Computed values

r²SCAN+U predicts that CrPaGe$_{2}$O$_{8}$ (I$\bar{4}$m2) has a formation energy of -2.4 eV per atom.
r²SCAN gives the Cu-Sn compound Cu$_{3}$Sn$_{4}$ (R$\bar{3}$m) a states at the Fermi level per eV per atom of its element (Cu 3d) of 0.098, a states at the Fermi level per eV per atom of its element (Sn 5s) of 0.094 and a states at the Fermi level per eV per atom of its element (Sn 5p) of 0.36.